{"compound": "SnO2", "system": "H migration by the interstitial mechanism, rutile, charge +1", "method": "RPA+ on HSE06's orbitals", "remark": "this method missed its lab check", "migration barrier (along [0 0 1]) [eV]": 0.84}
{"compound": "tetragonal SnO", "system": "diffusion of interstitial F, charge state -1", "method": "RPA+ on r2SCAN's orbitals", "remark": "this method missed its lab check", "migration barrier (within the (0 0 1) plane) [eV]": 0.15}
{"compound": "HfSiO4", "space_group": "I41/amd", "system": "Co migration by the interstitial mechanism, zircon-type, charge +1, unpaired electrons: 2", "method": "r²SCAN", "remark": "By the program's test, r2SCAN's top is a crossing of two electronic states, and not a smooth saddle", "migration barrier (along [0 0 1]) [eV]": 0.64, "upper bound on the migration barrier (in all three dimensions) [eV]": 2.34}
{"compound": "zinc-blende ZnS", "space_group": "No. 216", "system": "diffusion of interstitial O, charge state 0", "method": "r²SCAN", "migration barrier (in all three dimensions) [eV]": 1.45}
{"compound": "LaAlO3", "space_group": "R-3c", "system": "Ge migration by the interstitial mechanism, rhombohedral, charge 0", "method": "r²SCAN", "remark": "r2SCAN's barrier changed by -0.39 eV from the smaller supercell to the larger, so it may not be converged in the cell's size", "migration barrier (in all three dimensions) [eV]": 1.69}
{"compound": "β-Ga2O3", "space_group": "No. 12", "system": "diffusion of interstitial Al, charge state +3", "method": "HSE06", "migration barrier (along [0 0 1]) [eV]": 0.82}
{"compound": "InP", "system": "Pt migration by the interstitial mechanism, zinc-blende, charge +1, unpaired electrons: 1", "method": "r²SCAN", "migration barrier (in all three dimensions) [eV]": 0.98}
{"compound": "zinc-blende BAs", "system": "diffusion of interstitial Zn, charge state +2", "method": "CCSD(T) embedded in RPA+", "remark": "The region's orbitals weren't clearly set apart from the rest in both structures, so the two regions may not be alike; The program warned of embedding_orbital_count_uncertain; this method missed its lab check", "migration barrier (in all three dimensions) [eV]": 1.41}
{"compound": "HfO2", "system": "Cr migration by the interstitial mechanism, polar orthorhombic, charge +3, unpaired electrons: 3", "method": "RPA+ on r2SCAN's orbitals", "remark": "this method missed its lab check", "migration barrier (along [0 0 1]) [eV]": 3.31}
{"compound": "β-Si3N4", "system": "diffusion of interstitial S, charge state -2", "method": "HSE06", "remark": "this method missed its lab check", "migration barrier (along [0 0 1]) [eV]": 0.09}
{"compound": "Ta2AlC MAX phase", "space_group": "No. 194", "system": "Al vacancy (V_Al) diffusion, path: the easiest", "method": "r2SCAN on a learned potential's paths", "migration barrier [eV]": 0.64}
{"compound": "Si", "system": "V_Si-mediated N_Si diffusion, charge state 0, unpaired electrons: 1", "method": "RPA+ on HSE06's orbitals", "remark": "The program warned of excitonic_instability at the lowest form or on the highest hop, so an electronic state may not be the lowest; The program warned of gap_may_close and lost_moment; this method missed its lab check", "migration barrier (in all three dimensions) [eV]": 3.45}
{"compound": "Ni", "system": "V_Ni-mediated Mn_Ni diffusion", "method": "r²SCAN", "migration barrier (in all three dimensions) [eV]": 1.23, "top of the highest hop in which the guest moves [eV]": 0.81, "activation energy of diffusion [eV]": 2.74, "vacancy formation energy [eV]": 1.52, "solute-vacancy binding energy (positive if they attract) [eV]": 0.01, "lab value": "Ni (Fm-3m): activation energy of diffusion 2.9054 eV (for Mn, dilute solute, diffusion couple)"}
{"compound": "GaP", "system": "Ti migration by the interstitial mechanism, zinc-blende, charge +1, unpaired electrons: 3", "method": "HSE06", "migration barrier (in all three dimensions) [eV]": 1.82}
{"compound": "4H-SiC", "system": "diffusion of interstitial Pd, charge state 0", "method": "r²SCAN", "remark": "this method missed its lab check", "migration barrier (within the (0 0 1) plane) [eV]": 0.80}
{"compound": "rock-salt RbF", "system": "F vacancy (V_F) diffusion, charge state +1", "method": "r²SCAN", "migration barrier (one hop, over the shortest distance, 3.99 Å) [eV]": 0.59}
{"compound": "Ir", "system": "V_Ir-mediated Al_Ir diffusion", "method": "r²SCAN", "migration barrier (in all three dimensions) [eV]": 2.38, "top of the highest hop in which the guest moves [eV]": 0.68, "activation energy of diffusion [eV]": 4.03, "vacancy formation energy [eV]": 1.58, "solute-vacancy binding energy (positive if they attract) [eV]": -0.07}
{"compound": "MgO", "system": "diffusion of interstitial S, charge state +2", "method": "HSE06", "migration barrier (within the (1 1 1) plane) [eV]": 0.62}
{"compound": "orthorhombic NiSi", "space_group": "No. 62", "system": "V_Si-mediated Ge_Si diffusion", "method": "r²SCAN", "migration barrier (along [0 1 0]) [eV]": 1.52, "top of the highest hop in which the guest moves [eV]": 0.87, "upper bound on the migration barrier (in all three dimensions) [eV]": 1.65}
{"compound": "corundum Al2O3", "space_group": "No. 167", "system": "diffusion of interstitial As, charge state -1", "method": "HSE06", "migration barrier (in all three dimensions) [eV]": 1.23}
{"compound": "Ge", "system": "diffusion of interstitial Na, charge state +1", "method": "r²SCAN", "migration barrier (in all three dimensions) [eV]": 0.97}
{"compound": "rutile GeO2", "system": "diffusion of interstitial P, charge state +3", "method": "RPA+ on HSE06's orbitals", "remark": "this method missed its lab check", "migration barrier (in all three dimensions) [eV]": 3.07}
{"compound": "Nb", "space_group": "Im-3m", "system": "Pt migration by the vacancy mechanism, bcc, on Nb's site, paired with a vacancy of Nb", "method": "r²SCAN", "migration barrier (in all three dimensions) [eV]": 1.61, "top of the highest hop in which the guest moves [eV]": 1.61, "activation energy of diffusion [eV]": 4.16, "vacancy formation energy [eV]": 2.82, "solute-vacancy binding energy (positive if they attract) [eV]": 0.28}
{"compound": "hexagonal BN", "space_group": "No. 194", "system": "V_N-mediated C_N diffusion, charge state 0", "method": "r²SCAN", "migration barrier (in all three dimensions) [eV]": 5.94, "top of the highest hop in which the guest moves [eV]": 5.04}